Calculated properties

crystal	symmetry	system	method	remark	result
Sc6O5	C2/m	-	r2SCAN+rVV10	-	density of states within about 0.4 eV of the Fermi level 0.480 states/eV per atom
(100) FePtNi surface	C2	t_film = 8.5 Å	vdW-DF-cx	-	density of states within about 0.2 eV of the Fermi level 0.984 states/eV per atom; spin polarisation near the Fermi level -64.91 %; largest spin moment on one atom 3.097 μB
Ca5MgTe6	C2/m	-	SG4	doubtful: it includes the strain energy of another functional's geometry	formation energy -1.44 eV/atom
(010) Ga2AlB2As5 surface	Cm	t_film = 7.4 Å	PBEsol	-	ionization energy 5.19 eV
(11-20) Pt2NiSi4 surface	R-3m	t_film = 5.7 Å	r²SCAN	-	surface energy 1.42 J/m2
Pd11SiIn4	C2	far configuration	HSE06	doubtful: it includes the strain energy of another functional's geometry	interaction energy of the pair (negative for attraction) -0.209 eV
(0001) Ba2NiF6 surface	P-3m1	t_film = 9.0 Å	LDA+U	-	net magnetic moment 0.22 μB/atom
CaNiSi2	P6_3/mmc	-	r²SCAN	-	formation energy -0.60 eV/atom